Computed values

Task: estimate the r²SCAN+rVV10 result for LaAlSe3 (C2/m).
Answer: Al quadrupolar coupling constant C<sub>Q</sub> (absolute value) 6.45 MHz and highest NQR transition frequency for Al 1.75 MHz

Q: What does r²SCAN+rVV10 give for rhombohedral La<sub>8</sub>Ge<sub>3</sub>PTe<sub>4</sub> (R-3m, #166)?
A: The total DOS at the Fermi energy calculated with SOC is 0.21 per eV per atom.